First-principles data

PBE+D3(BJ) run on orthorhombic barium carbonate (Pnma, No. 62), (001) face, 13.3 Å film finished: surface energy = 0.67 J m-2
MACE-MPA-0 (machine-learned potential) run on antifluorite lithia, (111) face, 16.0 Å film finished: surface energy = 0.43 J m-2